Crystal  Symmetry  Theory  λ
Hf<sub>3</sub>NbC<sub>2</sub>N<sub>2</sub>  #166  linear response in r2SCAN  0.73
Zr3RuO  Pnma  linear response in r2SCAN  0.70
ZrTi<sub>3</sub>As<sub>4</sub>  #156  linear response in r2SCAN  0.206
Sc<sub>4</sub>ZrN<sub>5</sub>  #71  linear response in r2SCAN  0.29